Mn migration by the interstitial mechanism in V2N in P-31m was studied in r2SCAN meta-GGA, where its net atomic charge of Mn from Bader analysis, lowest-energy state equals -0.98 e, its Mn magnetic moment in the lowest-energy configuration equals 0 Bohr magnetons, its relaxation volume Ω_rel of the lowest-energy state equals 13.3 Å³ and its nearest manganese-vanadium separation in the lowest-energy state equals 2.02 angstrom.
Within r2SCAN on r2SCAN+rVV10 geometries, a Mn atom (in HMnO; bonded to O, and to 2 O of the surface) of the adsorbed product of the step O-Mn(EtCp)* + H2O → O-Mn(OH)* + EtCpH (earlier: Mn(EtCp)2 binds at O-H and loses EtCp as EtCpH) on hydroxylated α-cristobalite SiO2(101) (single silanols, 4.9 OH/nm²) (coverage 0.61 per nm²) (remark: the product may have lower forms) is found to have an initial-state Bader charge of Mn (no core hole) of 1.46 e and a ground-state local spin moment of Mn of 4.26 Bohr magnetons.